{"compound": "Si(100) (2×1) surface with two H per dimer, one on each dimer atom", "system": "reaction Si-H* + SiHCl3 → Si-SiHCl2* + HCl (ligand exchange on a hydrogen-ended surface), 1.18 nm² surface cell", "method": "r²SCAN+rVV10", "length of the new Si-Si bond in the product [Å]": 2.34}